DFT results

rev-vdW-DF2//r2SCAN+rVV10 run on α-cristobalite SiO2(101) surface with 4.9 NH2 groups per nm², etch step (*O)SiF3 + HF(g) → *OH + SiF4(g) (HF breaking the last Si-O back bond; once the site has reacted with 2 HF), 1.63 nm² cell (remark: r2SCAN+rVV10 missed its lab check on barriers; the surface is metastable, as it has a lower form) finished: activation barrier (from the adsorbed state) = 1.10 eV, transition-state energy (relative to the separated reactants) = 0.34 eV, reverse barrier (from the adsorbed products) = 0.61 eV
rev-vdW-DF2//r2SCAN+rVV10 run on β-Si3N4(0001) with surface group densities of 6.0 nm⁻² for NH2 and 6.0 nm⁻² for NH, etch step (*N)2(*NH)Ti(NH2) + HF(g) + H2O(g) → (*N)2(*NH)TiF + H2O(g) + NH3(g) (HF replacing NH2, with H2O as the proton's relay; Ti in place of the reacting Si atom), 1.50 nm² cell (remark: r2SCAN+rVV10 missed its lab check on barriers; a higher saddle may lie on the way; a proton is already shared or passed in the adsorbed state) finished: activation barrier (from the adsorbed state) = 0.48 eV
r2SCAN+rVV10 run on otherwise H-covered 4H-SiC(000-1) with bilayer steps, reaction H(g) + F* → HF(g) (abstraction by a radical) at a surface Si atom at a step's edge, a neighbouring Si bears H, 2.62 nm² cell (remark: this method missed its lab check on barriers) finished: activation barrier (from the adsorbed state) = 1.56 eV, transition-state energy (relative to the separated reactants) = 1.48 eV, reverse barrier (from the adsorbed products) = 1.18 eV, overall barrier (largest rise from any state to a later one, desorption included) = 1.56 eV
ωB97M-V//r2SCAN+rVV10 run on fluorinated w-ZnO(10-10) (11.9 F/nm²), ligand transfer F* + CH3COOH → CH3COO* + HF, which hands CH3COO to a top Zn atom (originally bonded to 4 F and 1 O), 1.34 nm² cell (remark: r2SCAN+rVV10 missed its lab check on barriers; a lower path may exist; the surface is metastable, as it has a lower form) finished: activation barrier (from the adsorbed state) = 0.60 eV, transition-state energy (relative to the separated reactants) = -0.65 eV, reverse barrier (from the adsorbed products) = 0.12 eV, overall barrier (largest rise from any state to a later one, desorption included) = 0.92 eV
r2SCAN+rVV10 run on (100)-oriented Si0.5Ge0.5 with a 2×1 surface whose dimer atoms each carry one H, etch step (*Ge)(*Si)(*SiH)GeF + HF(g) + H2O(g) → (*Si)(*SiH)GeF2 + *GeH + H2O(g) (HF breaking the Ge-Ge back bond, with H2O as the proton's relay), at the Ge that starts bonded to F at 1.77, Si at 2.40, Si at 2.47 and Ge at 2.44 Å, whose 2.44 Å bond breaks, 1.22 nm² cell (remark: this method missed its lab check on barriers; one random arrangement of the alloy) finished: activation barrier (from the adsorbed state) = 1.62 eV, transition-state energy (relative to the separated reactants) = 0.54 eV, reverse barrier (from the adsorbed products) = 0.85 eV
rev-vdW-DF2//r2SCAN+rVV10 run on Ge(100)-(2×1), with one Br on each dimer atom, etch step Br2(g) → Br (on a further Ge) + Br (on the site's neighbour Ge and the site's own Ge), with the surface's Ge-Ge (the named bond) parted (the first reaction of Br2 near the Ge-Ge back bond of (*Ge)2(*GeBr)GeBr), 1.28 nm² cell (remark: r2SCAN+rVV10 missed its lab check on barriers; a higher saddle may lie on the way; another bond may react more easily) finished: activation barrier (from the adsorbed state) = 0.78 eV, transition-state energy (relative to the separated reactants) = 0.50 eV, reverse barrier = 0.89 eV, overall barrier (largest rise from any state to a later one) = 0.78 eV
HSE06-D3(BJ)//r2SCAN+rVV10 run on clean AlAs(001) in its c(4×4)-β reconstruction, reaction H2S(g) → SH* + H* (dissociative adsorption) at the two atoms of one dimer (bare As and bare As), the dimer is the middle one of its block, 1.28 nm² cell (remark: r2SCAN+rVV10 missed its lab check on barriers) finished: activation barrier (from the adsorbed state) = 1.41 eV, transition-state energy (relative to the separated reactants) = 1.13 eV, reverse barrier = 0.34 eV, overall barrier (largest rise from any state to a later one) = 1.41 eV
rev-vdW-DF2//r2SCAN+rVV10 run on (2×1) Si(100) with one iodine atom chemisorbed on each atom of the surface dimers, etch step (*Si)2(*SiI)SiI + HF(g) → (*Si)2SiIF + *SiHI (HF breaking the Si-Si dimer bond), 1.18 nm² cell (remark: r2SCAN+rVV10 missed its lab check on barriers; a higher saddle may lie on the way; a lower path may exist; includes the strain of a crowded layer) finished: activation barrier (from the adsorbed state) = 2.21 eV, transition-state energy (relative to the separated reactants) = 2.00 eV, reverse barrier = 1.78 eV